Calculations on orthorhombic ScAm₂NbO₇ (No. 74) with r2SCAN shifted to the HSE06 gap yield a refractive index extrapolated to infinite wavelength of 2.20, an ion-clamped dielectric constant of 4.83, an index of refraction at 589 nm of 2.30, a double refraction at long wavelengths of 0.094, a Δn at 589 nm of 0.128 and a direct absorption onset at α = 1 μm⁻¹ of 2.73 eV.

Calculations on trigonal Bi₂Sn₂Se₅ (No. 164) with r2SCAN shifted to the HSE06 gap with spin–orbit coupling yield a refractive index extrapolated to infinite wavelength of 5.73, an ion-clamped dielectric constant of 32.9, an index of refraction at 589 nm of 5.12, a double refraction at long wavelengths of 0.593, a Δn at 589 nm of 0.529 and a direct absorption onset at α = 1 μm⁻¹ of 0.31 eV.